indium zinc oxide (amorphous, 1 In per 3 Zn), O atom (of those within 4 Å) whose 1s level changes most at an O vacancy (charge +2)
functional: r2SCAN with a full core hole
remark: such values missed their lab check; a learned potential made the glass; some sites include a lasting rearrangement of the glass
O K-edge XAS centroid (528–548 eV, 1 eV broadening, calibrated to the measured ZnO peak), averaged over the 14 sites bonded to 1 In and 3 Zn: 538.53 eV
E_centroid (O K-edge XAS, 528–548 eV, 1 eV broadening, calibrated to expt. ZnO peak, avg. of the 8 sites bonded to 4 Zn): 538.60 eV
shift in the O K-edge absorption threshold from that of the same atom with no defect, average of 34 sites: -0.16 eV
ΔE_onset (O K-edge XAS, same atom with defect minus without, min over 34 sites): -1.01 eV
maximum signed shift among 34 sites of the O K-edge NEXAFS onset from that of the same atom in the defect-free cell: 0.52 eV
site-to-site variation in the shift of the oxygen K-edge onset (1σ, 34 sites): 0.36 eV

Al(Me-amd)(CH3) adsorbed on Al/Cu-terminated η2-CuAl(001) (axes b < c < a), Me-amd: N,N'-dimethylacetamidinate
functional: rev-vdW-DF2
remark: this method missed its lab check
ΔEf [Al(s), CH4(g), NH3(g), H2(g) reference]: 1.92 eV

β-Si3N4(0001) with NH2 at 6.0 × 10¹⁴ cm⁻² and NH at 6.0 × 10¹⁴ cm⁻², reaction N-Ti(NH2)2(NMe2)* + NH3 → N-Ti(NH2)3* + HNMe2 (co-reactant's ligand exchange; following N-H* + Ti(NMe2)4 → N-Ti(NMe2)3* + HNMe2 and then N-Ti(NMe2)3* + NH3 → N-Ti(NH2)(NMe2)2* + HNMe2 and then N-Ti(NH2)(NMe2)2* + NH3 → N-Ti(NH2)2(NMe2)* + HNMe2; the grafted Ti is bonded to one NH of the surface), periodic cell with a 1.50 nm² cross section
functional: r2SCAN+rVV10
TS bond length of the new H-N bond: 1.25 Å
TS bond length of the new Ti-N bond: 2.22 Å
TS bond length of the scissile N-H bond: 1.36 Å
TS bond length of the scissile Ti-N bond: 2.11 Å
TS imaginary frequency (lower bound): 1170 1/cm

a shorted capacitor of polar (Pca21) Hf0.5Zr0.5O2 (001) between Cr(110) electrodes, 8 cation planes thick, ordered alloy, bcc Cr strained to fit the film, abrupt single-domain model, polarization counted from cubic fluorite, polarized from bottom to top, with one O moved from the film's outermost layer into the electrode at the top interface, one per 79 Å², neutral cell, planes counted from the interface that the polarization points away from
functional: r2SCAN+rVV10
remark: not checked against measurements; the electrode is strained by up to 5.4%
Fermi-level density of states of cation layer 1: 0.10 per eV per cation
Fermi-level density of states of cation layer 2: 0.0068 per eV per cation
Fermi-level density of states of cation layer 3: 0.00031 per eV per cation
Fermi-level density of states of cation layer 4: 2.8e-05 per eV per cation
Fermi-level density of states of cation layer 5: 5.5e-05 per eV per cation
Fermi-level density of states of cation layer 6: 0.00071 per eV per cation